Computed values

Q: What does DFT (PBEsol) give for CuAgAs₂S₂ (space group Pmc2₁) (1/1 superlattice)?
A: The near-Fermi-level density of states (DOS, window half-width ≈ 0.4 eV) is 0.115 states/eV per atom.